Computed values

According to SevenNet-0+D3(BJ) (machine-learned potential), SrZn2Cl2F4 [Cm] has a highest zone-centre vibration of the computed cell of 422.6 cm⁻¹.